First-principles data

Compound & Symmetry & Method & Remark & Result \\
\hline
TiAl3-type Ga$_{3}$Ta & - & r2SCAN & - & ratio of the second-greatest to the greatest of the three principal plasma energies 1; share of sunlight that a flat surface absorbs 48 %; plasmonic quality −ε1/ε2 at 1064 nm 0.00; reflectance at 1064 nm 49 %; contrast of the reflectance between polarisations at 1064 nm 5 points \\
HgPSbSn$_{3}$ & No. 11 & r²SCAN+rVV10 & - & ratio of the second-greatest to the greatest of the three principal plasma energies 0.98; share of sunlight that a flat surface absorbs 35 %; transmittance of daylight through a film 200 nm thick 0.00 %; plasmonic quality −ε1/ε2 at 555 nm 0.32; reflectance at 555 nm 66 %; contrast of the reflectance between polarisations at 555 nm 16 points \\
Cu$_{3}$Te$_{4}$Ti & No. 215 & r2SCAN & - & ratio of the second-greatest to the greatest of the three principal plasma energies 1; share of sunlight that a flat surface absorbs 68 %; transmittance of daylight through a film 10 nm thick 35 %; plasmonic quality −ε1/ε2 at 633 nm 0.00; reflectance at 633 nm 36 %; contrast of the reflectance between polarisations at 633 nm 0 points \\
GaLaSn & No. 156 & r2SCAN & only rough, in a semimetal & ratio of the second-greatest to the greatest of the three principal plasma energies 1 \\
La2CoSn4 & Amm2 & r2SCAN & - & ratio of the second-greatest to the greatest of the three principal plasma energies 0.53; share of sunlight that a flat surface absorbs 47 %; transmittance of daylight through a film 10 nm thick 25 %; plasmonic quality −ε1/ε2 at 633 nm 0.00; reflectance at 633 nm 52 %; contrast of the reflectance between polarisations at 633 nm 5 points \\
AsMnNi$_{6}$ & No. 225 & r²SCAN+rVV10 & - & ratio of the second-greatest to the greatest of the three principal plasma energies 1; share of sunlight that a flat surface absorbs 37 %; transmittance of daylight through a film 10 nm thick 17 %; plasmonic quality −ε1/ε2 at 1550 nm 0.00; reflectance at 1550 nm 67 %; contrast of the reflectance between polarisations at 1550 nm 0 points \\
Al$_{2}$InPd$_{5}$ & No. 139 & r2SCAN & - & ratio of the second-greatest to the greatest of the three principal plasma energies 0.84; share of sunlight that a flat surface absorbs 34 %; transmittance of daylight through a film 10 nm thick 35 %; plasmonic quality −ε1/ε2 at 633 nm 0.70; reflectance at 633 nm 64 %; contrast of the reflectance between polarisations at 633 nm 5 points \\
RuSn2 & I4/mcm & r2SCAN & - & ratio of the second-greatest to the greatest of the three principal plasma energies 1; share of sunlight that a flat surface absorbs 45 %; transmittance of daylight through a film 10 nm thick 40 %; plasmonic quality −ε1/ε2 at 633 nm 0.00; reflectance at 633 nm 44 %; contrast of the reflectance between polarisations at 633 nm 13 points \\